With ωB97X-D3(BJ), we obtain for the gas-phase abstraction Pt(acac)2 + CH3 → Pt(CH3C(O)CHC(CH2)O)(acac) + CH4 (acac: acetylacetonate) a partial atomic charge (Hirshfeld) on Pt in product 1 of 0.34 e, a C–H internuclear separation for the new bond in the second-listed product of 1.10 Å, a MBO of the newly formed C–H bond in product 2 of 1.00 and a Hirshfeld partial charge q(C) in the second product of -0.17 e.